Q: What does r2SCAN give for a Pd2TiO6(11-1) slab (space group P2/m) (remark: may be polar)?
A: The surface formation energy is 1.4 J m-2.

Task: estimate the r2SCAN+U result for BiFe4SbO9 (space group Pmc21).
Answer: D_calc 5.71 g/cm^3

Task: estimate the r2SCAN+U result for Li3Ni2RuO6 (space group C2).
Answer: magnetic moment per atom 0.0 μB per atom

Task: estimate the HSE06 result for MgBe6C2N2 (space group R3m).
Answer: theoretical smallest valence-to-conduction band separation at the same k-point 2.81 eV

Q: What does r2SCAN+rVV10 give for AlSbSiO6 (space group P212121)?
A: The D_calc is 4.98 g/cm^3, the formation energy ΔEcp relative to the most competing phases is 135 meV/atom and the cohesive energy is 5.64 eV/atom.

Q: What does r2SCAN give for Fe2SnGe (space group P-3m1) (remark: the magnetic order is undecided)?
A: The maximum on-site magnetic moment is 2.64 Bohr magnetons, the magnetisation μ0M is 0.00 T, the absolute DOS spin polarization at EF is 0.00 % and the E(lowest non-FM order) − E(FM) is -4 meV per magnetic atom.

Q: What does PBEsol give for the (001) surface of Fe5SiB2 (space group I4/mcm)?
A: The surface formation energy is 2.7 J m-2.

Task: estimate the HSE06 result for GeTcO4 (space group Pmn21).
Answer: maximum on-site magnetic moment 1.64 Bohr magnetons, magnetisation μ0M 0.00 T and E(lowest non-FM order) − E(FM) -145 meV per magnetic atom

Q: What does PBEsol give for ZrCoRh2 (space group P4/mmm)?
A: The magnetic moment per atom is 0.0 μB per atom.

Q: What does spin-polarised G0W0@HSE06 give for CuMo2F8 (space group P2/m) (start: HSE06)?
A: The HSE06+G0W0 offset of the lowest empty d level above the conduction band minimum is 0.00 eV.

Task: estimate the r2SCAN result for TiCo2Be (space group R-3m).
Answer: volume per atom 11 A^3/atom

Q: What does PBEsol give for YFe2Ge2 (space group I4/mmm)?
A: The maximum on-site magnetic moment is 1.17 Bohr magnetons, the magnetisation μ0M is 0.00 T, the absolute DOS spin polarization at EF is 0.00 % and the E(lowest non-FM order) − E(FM) is -16 meV per magnetic atom.

Task: estimate the r2SCAN+U result for CaCu2O3 (space group C2/c).
Answer: E_f -1.6 eV/atom

Task: estimate the r2SCAN result for Sr2Ga2Te5 (space group R-3m).
Answer: volume per atom 36 A^3/atom

Q: What does r2SCAN+D4 give for a hexagonal GST-225(0001) slab (space group P-3m1)?
A: The IP is 5.1 eV.

Q: What does r2SCAN+U give for FeRhO3 (space group P63/mmc)?
A: The formation energy ΔEcp relative to the most competing phases is 46 meV/atom.

Q: What does G0W0@r2SCAN (with r2SCAN's spin-orbit coupling added) give for GeSiO4 (space group P2/c)?
A: The minimum vertical band gap from one-shot GW with spin-orbit coupling is 6.48 eV and the theoretical ΔEg (direct minus fundamental, SOC-corrected G0W0) is 0.00 eV.

Q: What does HSE06 give for ScIrO4 (space group P21/c)?
A: The theoretical Eg is 1.2 eV.

Task: estimate the r2SCAN result for Zr3Ti2Mn3 (space group P6/mmm).
Answer: maximum on-site magnetic moment 3.13 Bohr magnetons, magnetisation μ0M 0.07 T, absolute DOS spin polarization at EF 9 % and E(lowest non-FM order) − E(FM) -150 meV per magnetic atom

Q: What does r2SCAN give for a Na2CdZnBr4(102) slab (space group I-42m) (remark: perhaps lowered by a distortion)?
A: The surface formation energy is 0.1 J m-2.

Q: What does r2SCAN give for Ti2W8Fe5 (space group P42/mnm)?
A: The magnetic moment per atom is 0.0 μB per atom.

Q: What does r2SCAN+U give for Y3Al3V2O12 (space group Ia-3d)?
A: The D_calc is 4.70 g/cm^3 and the formation energy ΔEcp relative to the most competing phases is -4 meV/atom.

Task: estimate the r2SCAN result for GeSe2S (space group Pna21).
Answer: volume per atom 27 A^3/atom

Q: What does r2SCAN+rVV10 give for VSCl (space group C2/m)?
A: The magnetic moment per atom is 0.7 μB per atom.